Simulation summary

Ru in P63/mmc, Cl-O pair (Cl off-centre on a vacant Ru site and interstitial O), 96-site supercell
functional: PBEsol on rescaled r²SCAN geometries
remark: not checked against measurements; may include binding to the vacancy beside Cl; the interaction reaches far, so further shells and periodic images may matter
binding energy of the lowest-energy configuration found (positive = attractive): 1.502 eV

Mo (molybdenum) in #229, interstitial-interstitial B–H complex, supercell size: 108 sites
functional: RPBE on rescaled r²SCAN geometries
remark: not checked against measurements
binding energy of the lowest-energy configuration found (positive = attractive): 0.082 eV

Cu (copper) in #225, Ta_Cu–S_Cu defect pair, supercell size: 108 sites
functional: RPBE on rescaled r²SCAN geometries
remark: the same calculation in r2SCAN missed its lab check on indium's pairs in Cu and Ag; the interaction reaches far, so further shells and periodic images may matter
binding energy of the lowest-energy configuration found (positive = attractive): 0.289 eV